Calculated properties

Crystal & Functional & Remark & Result \\
\hline
gas-phase oxidative-addition pathway from RuCl4 + N2H4 to Ru(NH2)2Cl4 & r2SCAN-D4 on a saddle from the learned potential OrbMol-v2 & not checked against measurements; DFT didn't confirm this saddle; a ground state's spin is unsure & E$_{el}$(TS) − E$_{el}$(separated reactants) for singlet step 2 of 2 32.6 kJ mol⁻¹ \\
gas-phase oxidative addition Rh(C2H4)Cp + Cl2 → Rh(C2H4)CpCl2 & PW6B95-D3(BJ) on a saddle from the learned potential OrbMol-v2 & not checked against measurements; DFT didn't confirm this saddle & E$_{el}$(TS) − ΣE_el(isolated reactants) for the singlet path -144.7 kJ mol⁻¹ \\